Simulation summary

According to DFT-r2SCAN, HfZrRh2As2 [R3m] (remark: doubtful: two programs disagree under PBEsol) has an electron effective mass of 0.54 m_0.
According to LMBJ, Cd$_3$MgSe$_3$S [R3m] has an electron effective mass of 0.22 m_0.